First-principles data

aqueous [Y(SO4)(OH)(H2O)6], dodecahedral, singlet, ligand bound by 1 sulfuryl O; ligand, in any protonation state: sulfate by ωB97M-V/SMD//B3LYP-D4 with no outer waters -> Y partial atomic charge (IAO) 1.37 e, IAO charge on the SO₄ ligand -1.56 e, mean IAO fragment charge per aquo ligand 0.13 e, net IAO charge on coordinated hydroxide -0.60 e, highest IAO charge on any H atom 0.431 e
[Y(C₄H₃O₆)(H₂O)₆](aq), capped square antiprismatic, singlet, ligand bound by 1 alcohol O and 2 carboxyl O, protonated at alcohol O; ligand, in any protonation state: L-tartrate by ωB97M-V/SMD//B3LYP-D4 with no outer waters -> Y partial atomic charge (IAO) 1.34 e, intrinsic atomic orbital charge on the L-tartrate ligand -2.14 e, mean IAO fragment charge per aquo ligand 0.13 e, highest IAO charge on any H atom 0.429 e
[Y(NO₃)(OH)(H₂O)₅]⁺(aq), distorted dodecahedral, singlet, ligand bound by 2 O; ligand, in any protonation state: nitrate by ωB97M-V/SMD//B3LYP-D4 with no outer waters -> Y partial atomic charge (IAO) 1.42 e, IAO charge on the NO₃ ligand -0.70 e, mean IAO fragment charge per aquo ligand 0.17 e, net IAO charge on coordinated hydroxide -0.57 e, highest IAO charge on any H atom 0.434 e